* (101) surface of α-cristobalite SiO₂ with 4.9 Q³ silanols per nm², reaction O-WF5* + AcOH → O-WF4(OAc)* + HF (co-reactant's ligand exchange; following O-H* + WF6 → O-WF5* + HF; the grafted W is bonded to one O of the surface), periodic cell with a 1.63 nm² cross section: HSE06-D3(BJ)//r2SCAN+rVV10 with a ωB97M-V cluster correction (remark: r2SCAN+rVV10 missed its lab check on barriers; a lower path may exist) activation barrier (from the adsorbed state) 1.19 eV, transition-state energy (relative to the separated reactants) 0.24 eV, reverse barrier (from the adsorbed products) 0.51 eV, overall barrier (largest rise from any state to a later one, desorption included) 1.19 eV